Calculated properties

| Crystal | Case | Functional | Remark | Electronic energy change of the reaction, ΔE [eV] | Reaction free energy ΔG(T = 200 °C, p_i = 1 bar for each gas) [eV] | Reaction free energy ΔG(T = 300 °C, p_i = 1 bar for each gas) [eV] | Reaction free energy ΔG(T = 400 °C, p_i = 1 bar for each gas) [eV] |
|---|---|---|---|---|---|---|---|
| reaction 4 MoOCl3(g) + 8 HCOOH(g) → Mo(s) + 3 MoCl4(g) + 8 CO2(g) + 4 H2(g) + 4 H2O(g) | - | RPBE//rev-vdW-DF2 | this method missed its lab check, putting depositions too far uphill | -0.43 | -4.71 | -5.43 | -6.16 |
| reaction Ni(tmeda)Cl2(g) + 5/2 SiH3N(CH3)2(g) → NiSi2(s) + tmeda(g) + 1/2 SiCl4(g) + 5/2 CH3NCH2(g) + 5 H2(g) | tmeda: tetramethylethylenediamine | optB88-vdW//rev-vdW-DF2 | this method missed its lab check, putting depositions too far uphill | 1.77 | -2.25 | -2.94 | -3.64 |
| reaction Ru(MeCp)2(g) + 6 N2H4(g) → Ru(s) + 12 HCN(g) + 13 H2(g) | - | optB88-vdW//rev-vdW-DF2 | this method missed its lab check, putting depositions too far uphill | 12.98 | -2.82 | -5.36 | -7.94 |
| reaction 2 Co(EtCp)2(g) + 9 Al(CH3)3(g) + 47/2 H2(g) → Co2Al9(s) + 14 C2H4(g) + 27 CH4(g) | - | rev-vdW-DF2 | this method missed its lab check, putting depositions too far uphill | -17.88 | -17.80 | -18.47 | -19.00 |